compound; space group; case; theory; result
cubic BaFeO3; -; spin-polarized, FM; LDA; "density of states N(E) averaged over approximately EF ± 0.4 eV 0.255 states/eV per atom; spin polarization P close to the Fermi level -19.79 %; highest spin magnetic moment among all atomic sites 2.598 μB"
MnNi5PdPt; Pmmm; -; GGA-PBEsol; "unit cell dimension a 3.538 Å; length of lattice vector b 5.159 Å; c-axis lattice parameter 5.195 Å; theoretical density 11.38 g cm⁻³; mean nearest-neighbour distance 2.491 Å"
Ta6CN5; P2/m; at 6 GPa; GGA-PBEsol; "first-shell N bond distance (max.) 2.212 Å; volumetric strain -1.658 %"
GeIn2MgO6; P-6m2; -; GGA-PBE; enthalpy of formation -1.73 eV atom⁻¹